Calculated properties

- F at the Σ11 (113)[1$\bar{1}$0] symmetric tilt grain boundary in fcc Rh, 1.19 solute atoms per nm²: r2SCAN meta-GGA (remark: this method missed its lab check) segregation energy from its most stable site in bulk Rh (negative if bound) (most stable site) -0.81 eV